crystal; space group; method; volume [Å³/atom]
intermetallic AuAg2; Immm, no. 71; DFT (r2SCAN); 17.3